| Compound | Case | Method | Remark | Trap energy ET − EV for the +5/+3 transition, with respect to the a-In₃GaZn₂O₈ valence band [eV] | Trap energy ET − EV for the +3/-1 transition, with respect to the a-In₃GaZn₂O₈ valence band [eV] |
|---|---|---|---|---|---|
| N on O's site near the interface of amorphous Al2O3 on amorphous In3GaZn2O8 | 6.9 Å into the amorphous In3GaZn2O8 from interface 1, at a site bonded to 1 Ga + 1 In + 2 Zn | r²SCAN | one site in one model; the glass itself may hold the carrier; includes a wider rearrangement of the stack; not converged with the cell's size; the same calculation in HSE06 missed its lab check | 0.63 | 0.80 |